formula, space group, case, functional, result
ordered ZnSe0.75Te0.25, "Amm2, no. 38", "neutral selenium monovacancy (site 2 of 2), 32-atom cell, from the pure elements", SevenNet-l3i5 (machine-learned potential), defect formation energy 3.30 eV
SnPd2Ca, -, "(001)-oriented slab, about 11 Å thick (on the ordered crystal's own axes), with Cd for the outermost Ca", HSE12, computed band gap 0.00 eV